Computed values

compound & system & method & remark & change in formation energy at +2% biaxial strain in the (001) plane (charge +1, Fermi level at the valence band top) [meV] & change in formation energy at +1% strain under uniaxial stress along [100] in the most favourable orientation (charge +1, Fermi level at the valence band top) [meV] \\
\hline
alpha-GaN & iron at the gallium position complexed with beryllium at the gallium position (Fe_Ga–Be_Ga), most stable configuration of each charge state & HSE06 & a charge isn't stable at this strain; not checked against measurements & 357 & 49 \\